PbCdPF in P4/nmm
functional: HSEsol
calculated largest spacing between adjacent energy levels near the Fermi level: 1.192 eV
calculated highest occupied to lowest unoccupied eigenvalue gap: 1.192 eV

Bi<sub>2</sub>Sb<sub>4</sub>Se<sub>6</sub>Te<sub>3</sub> in C2/m, two-dimensional structure, 2L
functional: r2SCAN+D3(BJ)
ionization energy: 5.38 eV

In<sub>3</sub>Ga<sub>3</sub>P<sub>2</sub>Sb<sub>4</sub> in Cm
functional: DFT (PBE)
atomic volume: 29.6 Å³ per atom

SnGe<sub>2</sub> in P3m1, In<sub>Ge</sub> center (next to 4 Ge), substitution level 1/16
functional: DFT (PBEsol)
a-axis lattice constant: 4.250 Å
c-axis lattice parameter: 10.39 Å
mean distance between the dopant and its 4 nearest neighbours: 2.619 Å
relative variation of the volume per atom: 1.466 %

TiSi (titanium monosilicide), slab model of the (001) surface, roughly 10 Å in thickness, outermost Si sites occupied by Al
functional: DFT (PBE)
DOS near E<sub>F</sub> (about ±0.2 eV): 0.740 states/eV per atom
spin polarisation near the Fermi level: -9.82 %
maximum local spin moment: 0.432 Bohr magnetons

Nb<sub>2</sub>C (diniobium carbide) in P-3m1, (10-10)-oriented surface, 13.6-Å-thick slab
functional: DFT (PBE)
average distance from each atom to its closest neighbor: 2.165 Å
film thickness (nucleus to nucleus): 12.17 Å
minimum nearest-neighbour distance: 2.100 Å

ε-iron monosilicide
functional: DFT (PBE)
calculated highest occupied to lowest unoccupied eigenvalue gap: 0.175 eV

InGaNAs in P3m1, (11-20) surface, 7.6 Å film
functional: DFT-LDA
EA: 4.88 eV

Hf<sub>2</sub>ZrS<sub>4</sub>Se<sub>2</sub> in C2/m
functional: PET-OMAD-S+D3(BJ) (machine-learned potential)
atomic volume: 21.1 Å³ per atom

ordered Mg<sub>0.8</sub>Cd<sub>0.2</sub>O in Immm
functional: HSE06 hybrid DFT
calculated band gap: 3.72 eV

Ni2Cu3 in C2/m, (100) surface, 3.6 Å film
functional: r2SCAN+rVV10
net magnetic moment μ: 0.27 Bohr magnetons per atom

Ta<sub>6</sub>NbC<sub>7</sub> in Immm, Hf<sub>Ta</sub> center (site 3 of 3), 16.7% Hf-doped
functional: rev-vdW-DF2
DOS near E<sub>F</sub> (about ±0.4 eV): 0.308 states/eV per atom

MgSn5O6, sheet
functional: DFT (PBE)
remark: doubtful
EA: 2.71 eV

1T-germanium diiodide, two-dimensional structure, 2L
functional: DFT-LDA
EA: 4.18 eV

Cs<sub>2</sub>SBr<sub>3</sub>I<sub>3</sub> in R3m
functional: DFT-LDA
ΔH<sub>f</sub>: -1.18 eV/atom

Cd<sub>2</sub>ZnSSe<sub>2</sub> in Cm, (010)-oriented surface, 6.3-Å-thick slab
functional: DFT (PBE)
average distance from each atom to its closest neighbor: 2.442 Å
film thickness (nucleus to nucleus): 4.654 Å
minimum nearest-neighbour distance: 2.273 Å

CaF<sub>2</sub> (calcium fluoride) in Pmc2<sub>1</sub>, (010)-oriented surface, 16.7-Å-thick slab
functional: DFT (PBE)
EA: 2.17 eV

Nb3Ga2 in P4/mbm, neutral Nb vacancy (6-fold site), 30-atom cell, Ga-rich
functional: DFT (PBEsol)
formation enthalpy: 2.64 eV

YScCl<sub>6</sub> in R3
functional: PBE+D3(BJ)
incompressibility: 15 GPa

Mg3ZnO4 in P3m1, (11-20) surface, 6.4 Å film
functional: PBE0@PBE
ionization energy: 7.26 eV

Fe<sub>2</sub>As (diiron arsenide) in P4/nmm, (100)-oriented surface, 7.1-Å-thick slab
functional: WC
remark: doubtful: it includes the strain energy of another functional's geometry
surface energy γ: 2.09 J/m2

stannite copper cadmium tin sulfide, neutral V<sub>Cd</sub> center, supercell size: 32 atoms
functional: DFT (PBEsol)
remark: doubtful: the moment doesn't fit the electron count, so bands are partly filled on this k-mesh
M<sub>tot</sub> per cell: 0.881 Bohr magnetons
maximum local spin moment: 0.067 Bohr magnetons

ordered Mg<sub>0.5</sub>Zn<sub>0.5</sub>O in R3m, (11-20)-oriented surface, 9.7-Å-thick slab
functional: r2SCAN meta-GGA
ionization energy: 5.68 eV

HfSiC2 in R3m, (11-20) surface, 9.9 Å film
functional: DFT (PBE)
EA: 2.94 eV